DFT results

Compound	Symmetry	Case	Theory	Result
NiCu9	P-6m2	uniaxially strained by -2% along [11-20]	EAM (force field)	energy relative to the unstrained cell 2.253 meV/atom; uniaxial stress, positive in tension -3.212 GPa
SiAs2O7	P6_3/m	-	LDA	volume 12.4 Å³ per atom
beta-Zr	Im-3m	-	SCAN	density of states within about 0.2 eV of the Fermi level 1.778 states/eV per atom; mean Fermi velocity 4.107 10⁵ m/s
WMoTe4	-	2D sheet, -1% equibiaxial in-plane strain	PBE0@PBE	theoretical smallest direct gap 2.415 eV
lead metaniobate	R3	-	HSE06@PBE	theoretical smallest direct gap 4.548 eV
NbNiSi	F-43m	-	PBE	bulk modulus 177 GPa
Li2TaNbO6	C2	uniaxially strained by +2% along [001]	PBEsol	hole mass (harmonic mean over directions) 1.530 m_e; energy relative to the unstrained cell 1.072 meV/atom; uniaxial stress, positive in tension 1.912 GPa
Eu6Zn23Si	Fm-3m	-	PBE+U	formation energy -0.18 eV per atom